{"compound": "Ce-doped cubic SrTiO3 (Pm-3m) with 6.25% of the Sr sites substituted (1.0×10²¹ cm⁻³)", "system": "periodic array of neutral dopants, at the undoped r2SCAN lattice, site symmetry m-3m", "method": "r2SCAN", "remark": "not checked against measurements; forms that distort the whole host were lower", "mean Ce nearest-neighbour bond length [Å]": 2.707, "distance of Ce from the ideal lattice position [Å]": 0.00, "total moment μ_tot per dopant [μB]": 0.94, "average first-nearest-neighbor (1NN) distance at the host site prior to substitution [Å]": 2.762}